| compound | space group | system | method | remark | result |
|---|---|---|---|---|---|
| the gas-phase reaction Si5H12 + HF → Si(SiH3)3F + SiH4 | - | - | PBE0-D3(BJ) | not checked against measurements | ΔrH(298 K) -65.4 kJ/mol; molar reaction entropy Δ_rS_m at 298 K and 1 bar 6 J/(mol K) |
| thermal ALD of RhSi on Si-terminated MnP-type RhSi(011) (axes b < a < c) from Rh(acac)(CO)2, then SiH2I2 | - | doses: 10 Pa for 2 s then 100 Pa for 10 s, with 5 s purges, acac: acetylacetonate | a mean-field microkinetic model on rev-vdW-DF2 (worse than guessing on published processes) | this model missed its lab check; growth from the precursor alone may be false; the precursor already loosens a ligand as it lands; the model has no sink for the precursor's carbon, so any that stays limits growth; some by-products' volatility is assumed; by-products leave only because the model's crowding weakens their binding; self-limited growth, with solid SiO2 favoured; the cycles swing, perhaps falsely, and their mean is taken | net areal density of Rh atoms added per cycle at 400 °C 0.92 atoms/nm²; net areal density of Si atoms added per cycle at 400 °C 1.2 atoms/nm² |
| one Ti adatom on free-standing monolayer 1H-MoS₂ with two S vacancies, one per face at the closest possible separation, under 2% biaxial tensile strain | - | - | rev-vdW-DF2 on r2SCAN+rVV10 geometries | the same calculation in r2SCAN+rVV10 missed its lab check | maximum binding energy over all sites, relative to the free atom (positive = bound) 5.48 eV; ETS (through-sheet penetration, free atom = 0) -2.87 eV; lowest-energy-site energy with respect to an adatom on the pristine monolayer -2.74 eV; saddle-point energy for permeation through the sheet, relative to an adatom on the pristine sheet -0.13 eV |
| reaction BBr₃(g) + Si₂H₆(g) → BBr₂SiH₃(g) + SiH₃Br(g) | - | - | PW6B95-D3(BJ)//ωB97X-D3(BJ) | not checked against measurements | activation enthalpy ΔH‡ at 298 K for the singlet pathway from isolated reactants 117.8 kJ/mol |
| elementary step CH₃C(O)₂CHC(CH)O* + O* → CH₃C(O)₂CC(CH)O* + OH* on Ru(101̄5) | - | - | rev-vdW-DF2 | not checked against measurements | reaction energy with each species adsorbed separately 0.10 eV |
| α-Al₂O₃ | #167 | Br-for-O substitution (Br_O) | r2SCAN with HSE06 band edges | a further charge may be stable; the carriers may be the host's own; a charge may not be stable; this method missed its lab check | maximum stable charge state 3 e |
| TiO₂ (anatase, 8 f.u. cell, 1 Te in place of Ti) | - | stress-free, space group Cm | HSE06 on r2SCAN+rVV10 geometries | not checked against measurements | calculated Eg 2.03 eV |
| acetylacetone (enol) adsorbed on hydroxylated wurtzite ZnO(10-10), with 3.0 terminal OH, 3.0 bridging OH and 3.0 H2O per nm² | - | coverage 0.75 per nm², intact | RPBE-D3//r2SCAN+rVV10 | not checked against measurements; at best metastable, as a reacted form is lower in r2SCAN+rVV10 | adsorption energy (negative if bound) -0.62 eV |
| Al | Fm-3m | Y on Al's site at the top of the slip by 1/6[11-2] on (111) | r2SCAN | - | d_min(Y–X) at the site nearest the fault plane, X = any neighboring atom 2.89 Å; shortest interatomic distance to Y at a site far from the fault 2.922 Å; ΔV_rel at a site remote from the fault plane 17.8 Å³ |
| ScNiP | #62 | r2SCAN structure, axes b < a < c | r2SCAN + Boltzmann transport with a constant mean free path | not checked against measurements; its Fermi surface is small, so slight doping could change this greatly | orbital MR (B ⊥ I, Bλ = 100 T nm, three-axis average) 7.2 %; orbital MR (B ⊥ I, Bλ = 1000 T nm, three-axis average) 230 %; longitudinal orbital MR (three-axis average, field × mean free path = 100 T nm) 1.4 %; longitudinal orbital MR (three-axis average, field × mean free path = 1000 T nm) 19 % |
| dissociative electron capture by GeCl(NH₂)₂ in the gas phase giving GeCl(NH₂) + NH₂⁻ | - | - | B2GP-PLYP-D3(BJ)//ωB97X-D3(BJ) | not checked against measurements | thermodynamic threshold (T = 0 K) 0.78 eV |
| gas-phase dissociative ionization e⁻ + SiCl2(NMe2) → SiCl2 + NMe2⁺ + 2 e⁻ | - | - | ωB97M-V//ωB97X-D3(BJ) | not checked against measurements; a ground state's spin is unsure; the ion is taken intact, though it has a lower isomer | thermodynamic threshold (T = 0 K) 10.93 eV |
| the reaction CH3C(CH)CH2* → CH2C(CH)CH2* + H* on Al/Rh-terminated RhAl(110) | - | - | rev-vdW-DF2 | this method missed its lab check | activation barrier relative to the adsorbed reactant 0.90 eV |
| Be-doped monoclinic ZrO₂ (P21/c) with Be on 3.12% of cation sites and charge-compensating vacancies on 1.56% of O sites | - | clamped to the polar phase's (111) plane at 0% biaxial strain, in its own lowest orientation, one quasi-random Zr31BeO63 cell | HSE06 on r2SCAN+rVV10 geometries | not checked against measurements; the monoclinic phase is strongly distorted | calculated Eg (counting any defect levels) 5.43 eV |
| amorphous Si₃N₄ with surface densities of 4.3 NH₂ and 4.3 NH per nm² | - | reaction [C6H4N3]* + MoCl5 → Cl* + [C6H4N3]MoCl4 at a full inhibitor layer of benzotriazole (bound by benzotriazole + NH2* → C6H4N3* + NH3; 3.4 per nm²), less one molecule per cell,, 1.16 nm² cell, gas at 10 Pa | transition-state theory on HSE06-D3(BJ)//r2SCAN+rVV10 | not checked against measurements; its edge-sharing tetrahedra may be unusually reactive; one patch of a glass that a learned potential made; the slab has a lower form; with estimated vibrations | log10(net TOF / s⁻¹) at 250 °C, without competing reactions -0.3; log10(net TOF / s⁻¹) at 400 °C, without competing reactions -0.7; log10(net TOF / s⁻¹) at 550 °C, without competing reactions -0.9 |
| arsenic–iridium neutral-atom pair in isolation | - | lowest electronic state found, relative to the separate atoms | scalar-relativistic Hartree-Fock | not checked against measurements | interatomic potential energy U(r) at r = 0.8 Å 520.6 eV; interatomic potential energy U(r) at r = 0.9 Å 321.1 eV |
| gas-phase dissociative ionization e⁻ + BCl2(NEt2) → BCl2 + NEt2⁺ (rearranged) + 2 e⁻ | - | - | ωB97M-V//ωB97X-D3(BJ) | not checked against measurements | thermodynamic threshold (T = 0 K) 10.51 eV |
| HfCl4 adsorbed on bare Ni(111) | - | coverage 1.20 per nm², intact | r2SCAN+rVV10 | - | surface distortion energy 0.41 eV; molecular deformation energy on adsorption 2.88 eV; interaction energy between the distorted adsorbate and distorted surface -5.63 eV; change in nonlocal dispersion energy on adsorption -0.80 eV; zero-point vibrational energy difference upon adsorption 0.00 eV; highest normal-mode wavenumber of the adsorbate in the harmonic approximation 309 1/cm |
| single Ir adatom at an Ta-substituted B-type step of Ir(111), with every second edge atom replaced by Ta | - | - | transition-state theory on PBEsol with r2SCAN+rVV10's prefactor | the same calculation in r2SCAN+rVV10 missed its lab check on barriers; the added element's arrangement is assumed | terrace hopping rate per path at 25 °C 32000 s⁻¹; terrace hopping rate per path at 100 °C 1.2e+06 s⁻¹; terrace hopping rate per path at 250 °C 8e+07 s⁻¹; terrace hopping rate per path at 400 °C 8.1e+08 s⁻¹ |
| amorphous SiO2 with 4.1 OH per nm² | - | reaction O-H* + Hf(MeCp)2Me(OMe) → O-Hf(MeCp)2Me* + MeOH (Hf(MeCp)2Me(OMe) = methoxo(methyl)bis(methylcyclopentadienyl)hafnium), 1.45 nm² cell, gas at 10 Pa | transition-state theory on HSE06-D3(BJ)//r2SCAN+rVV10 | r2SCAN+rVV10 missed its lab check on sticking probabilities; one patch of a glass that a learned potential made; the reference surface relaxed to a lower form; the slab has a lower form | log10(net TOF / s⁻¹) at 150 °C, without competing reactions 1.7; log10(net TOF / s⁻¹) at 250 °C, without competing reactions 2.9; log10(net TOF / s⁻¹) at 350 °C, without competing reactions 1.9; log10(net TOF / s⁻¹) at 450 °C, without competing reactions 1.0 |
| gas-phase dissociative electron attachment e⁻ + Me2S2 → CH3SSCH2 + H⁻ | - | parent molecule: dimethyl disulfide | PBE0-D3(BJ)//ωB97X-D3(BJ) | not checked against measurements | thermodynamic threshold (T = 0 K) 3.31 eV |
| the aqueous cleavage of the In-P bond of InCl2(H2O)-PH2 (a cluster model of InP) by H3PO4 | - | 3 further explicit waters, etchant at 1 mol/L, a path on which the metal first binds the new group | r2SCAN-D4/SMD//B3LYP-D4 | this method missed its lab check; the change with temperature is unreliable; the metal has fewer neighbors than in many solids, so may react far more easily than its film; the metal may hold too few waters; ωB97M-V's barriers on metals are below measured ones | base-10 logarithm of the per-bond Eyring rate in s⁻¹ at 80 °C and an etchant concentration of 1 mol L⁻¹ 5.7; base-10 logarithm of the per-bond Eyring rate in s⁻¹ at 160 °C and an etchant concentration of 1 mol L⁻¹ 5.1 |
| cadmium–tantalum neutral-atom pair in isolation | - | lowest electronic state found, positive if the Ta end is positive | scalar-relativistic r2SCAN | - | dipole moment at a separation of 0.4 Å 0.37 D; dipole moment at a separation of 0.45 Å 0.82 D; dipole moment at a separation of 0.5 Å 2.10 D; dipole moment at a separation of 0.6 Å -0.79 D; dipole moment at a separation of 0.7 Å 4.19 D; dipole moment at a separation of 0.8 Å 3.77 D |
| clean molybdenum (110) surface | - | MoCl5 adsorbed on a full inhibitor layer of diethyl sulfide (bound by Et2S → C2H5S* + C2H5*; 2.6 per nm²), less one molecule per cell,, 1.54 nm² cell | rev-vdW-DF2//r2SCAN+rVV10 | not checked against measurements; the reference layer relaxed to a lower form | adsorption energy for molecular (undissociated) adsorption, negative if favorable -6.08 eV |